Calculated properties

[PBE] ZnAl2Se4, 2D form: lowest Γ-point phonon frequency excluding acoustic modes (imaginary reported as negative) = 29.92 1/cm
[HSE06] monoclinic PbGe4SiN8 (C2/m, no. 12): calculated direct gap Eg,dir = 1.638 eV
[PBE] trigonal TaSiC2 (P3m1, no. 156), (0001) plane strained biaxially by +1.5% (remark: doubtful): DOS within ~0.4 eV of EF = 0.191 states/eV per atom
[LDA] Cu (Fm-3m): unit-cell edge length a = 3.524 Å, calculated density = 9.642 g/cc, mean nearest-neighbour distance = 2.492 Å, minimum first-shell distance around Cu = 2.492 Å, first-shell Cu bond distance (max.) = 2.492 Å [experiment: a = 3.615 Å (polycrystal, electropolished, commercial-purity copper M1, X-ray diffraction), density 8.9 g/cm³ (fcc, 298 K)]
[PBE] monoclinic Cd3ZnTe2Se2 (Pm, no. 6), -2.25% equibiaxial strain in (001), other strain components zero: calculated direct gap Eg,dir = 0.521 eV
[MEAM (force field)] hexagonal CoFe (P-6m2, no. 187), under +6.75% shear between [0001] and [11-20] (remark: not the ground state): energy relative to the unstrained structure = 10.84 meV/atom, shear stress σs = 4.350 GPa
[PBEsol] calcite CaCO3 (R-3c), at 6 GPa: unit-cell edge length a = 4.960 Å, cell length c = 16.05 Å, calculated density = 2.916 g/cc, mean nearest-neighbour distance = 1.490 Å, minimum first-shell distance around Ca = 2.293 Å, first-shell Ca bond distance (max.) = 2.293 Å [experiment: CaCO3 (calcite, R-3c) at ambient pressure: a = 4.99, c = 17 Å; CaCO3 (trigonal (marble), R-3c) at ambient pressure: density 2.71 g/cm³]
[PBE+D3(BJ)] trigonal W3SnS4Te4 (P3m1, no. 156): calculated density = 8.361 g/cc, mean nearest-neighbour distance = 2.597 Å, unit-cell edge length a = 3.349 Å, cell length c = 26.77 Å, ⟨dNN⟩ (Sn site, 3-fold coordination) = 2.544 Å